polar Dion–Jacobson phase CsNdNb2O7 was studied in r2SCAN, where its area-averaged γ of the equilibrium crystal shape (ECS) equals 0.54 J m⁻², its Wulff area ratio A_{hkl}/A_total for the dominant form equals 60 % and its elongation of the crystal's equilibrium form equals 1.08.

Within r2SCAN, HfO2: monoclinic HfO2 with 1 C and 4 H added, in charge state +2, structure 37822d is found to have an energy relative to the starting structure of -5.15 eV.

NpO3 in Pnma was studied in r2SCAN, where its largest atomic magnetic moment equals 0.94 Bohr magnetons, its saturation magnetization equals 0.00 T and its magnetic energy difference ΔE = E_other − E_FM (lowest-energy other order) equals -21 meV per magnetic atom.

Within r²SCAN+rVV10, I2 Li4 Te1 in P-3m1 is found to have an E_f of -1.3 eV/atom.